Calculations on BaMgH2F2 [Cmc21] with r2SCAN+rVV10 yield a calculated E_gap of 3.1 eV.
Calculations on monoclinic SrAlSiN3 [Cc, monoclinic] with DD-r2SCANH with spin-orbit coupling yield a calculated E_gap of 5.4 eV.